Within rev-vdW-DF2, in-diffusion of C at Ru/Si-terminated CsCl-structured RuSi(110) (1.4 C/nm², most stable site at depth ≤ 2.15 Å → most stable site at 2.15–4.3 Å depth) (remark: not checked against measurements; not the effective barrier, as the route passes a lower minimum that would trap the atom) is found to have an ETS − EIS without zero-point energy of 2.05 eV.
Within BEEF-vdW on rescaled rev-vdW-DF2 geometries, outward diffusion of O at the Rh(100) surface (1.7 O atoms/nm², from its most stable site 2.15 to 4.3 Å deep to that up to 2.15 Å deep) (remark: not checked against measurements; the saddle leads to a state with a displaced host atom; not the effective barrier, as the route passes a lower minimum that would trap the atom) is found to have an ETS − EIS without zero-point energy of 1.26 eV.
Within BEEF-vdW on rescaled rev-vdW-DF2 geometries, near-surface diffusion of N away from the bulk in Si/Ti-terminated Ti5Si3(0001) (initial state: most stable site 2.15–4.3 Å deep, final state: most stable subsurface site down to 2.15 Å, moving atom: the most weakly adsorbed of 5 N per cell (10.4 nm⁻²), others remain adsorbed) (remark: not checked against measurements; metastable, as a structure with one of the layer's atoms under the surface lies lower; not the effective barrier, as the route passes a lower minimum that would trap the atom) is found to have an ETS − EIS without zero-point energy of 2.33 eV.
outward phosphorus transport at the (110)-oriented molybdenum surface (θ_P = 1.8 nm⁻², IS: lowest subsurface minimum at depth ≤ 2.15 Å, FS: lowest on-surface minimum) was studied in rev-vdW-DF2 (remark: not checked against measurements; metastable, as a structure with a displaced host atom lies over 1 eV lower; the saddle leads to a state with a displaced host atom; not the effective barrier, as the route passes a lower minimum that would trap the atom), where its ETS − EIS without zero-point energy equals 0.00 eV.
Within rev-vdW-DF2, diffusion of subsurface S toward the Si-terminated PtSi(011) surface (axes b < a < c, 1.3 S atoms/nm², from its most stable site 2.37 to 4.73 Å deep to that up to 2.37 Å deep) (remark: not checked against measurements; metastable, as a structure with a displaced host atom lies lower; the saddle leads to a state with a displaced host atom; not the effective barrier, as the route passes a lower minimum that would trap the atom) is found to have an ETS − EIS without zero-point energy of 0.47 eV.
boron out-diffusion at the Si-terminated C49-TiSi2(021) surface (axes a < c < b, 1.2 B atoms/nm², from its most stable site up to 2.37 Å deep to that on the surface) was studied in r2SCAN+rVV10 on rescaled rev-vdW-DF2 geometries (remark: not checked against measurements; the real surface would probably be partly covered by its own adatoms; metastable, as a structure with a displaced host atom lies lower; the saddle leads to a state with a displaced host atom; not the effective barrier, as the route passes a lower minimum that would trap the atom), where its ETS − EIS without zero-point energy equals 0.24 eV.
diffusion of subsurface Cl toward the Si-terminated TaSi2(10-12) surface (θ_Cl = 1.0 nm⁻², IS: lowest subsurface minimum at depth ≤ 2.15 Å, FS: lowest on-surface minimum) was studied in RPBE on rescaled rev-vdW-DF2 geometries (remark: not checked against measurements; a host atom moved far off its site; metastable, as a structure with a displaced host atom lies over 1 eV lower; the saddle leads to a state with a displaced host atom; not the effective barrier, as the route passes a lower minimum that would trap the atom), where its ETS − EIS without zero-point energy equals 0.16 eV.
Within rev-vdW-DF2, inward diffusive transport of B at the mixed Ni–Si termination of NiSi(111) (cell axes with b < a < c, 1.3 B/nm², from the most stable site within the top 2.15 Å to the most stable site 2.15–4.3 Å below the surface) (remark: not checked against measurements; the saddle leads to a state with a displaced host atom; not the effective barrier, as the route passes a lower minimum that would trap the atom) is found to have an ETS − EIS without zero-point energy of 1.11 eV.